We ran HSE06-D3(BJ)//r2SCAN+rVV10 on the reaction La(DME)* + 3 F* → La vacancy + LaF3(DME)(g) (DME = 1,2-dimethoxyethane) at a top La atom (originally bonded to 9 F) on (0001) LaF3 surface (1.33 nm² slab cell) (remark: not checked against measurements) and found that its E_des of the etch product is 5.61 eV.
We ran RPBE//r2SCAN+rVV10 on the reaction HfBr* + 3 F* → HfF3Br(g) at the added Hf atom (originally bonded to 6 F) on (100) surface of HfF4 with one extra HfF4 unit (1.52 nm² slab cell) (remark: not checked against measurements) and found that its E_des of the etch product is -0.28 eV.